We ran DFT (PBEsol) on InAl4BP6 (Cm, #8) and found that its formation energy from the elements is -0.3 eV/atom.
We ran DFT (PBEsol) on PtGeTe (Pca21, #29) and found that its formation energy from the elements is -0.5 eV/atom.
When SnGe3Si9C (Cm) is calculated with hybrid DFT (HSE06), the formation energy from the elements is 0.2 eV/atom.
We ran vdW-DF3-opt2 on AgGa2AsSe2 (I-4m2, #119) (remark: doubtful: it includes the strain energy of another functional's geometry) and found that its formation energy from the elements is -0.3 eV/atom.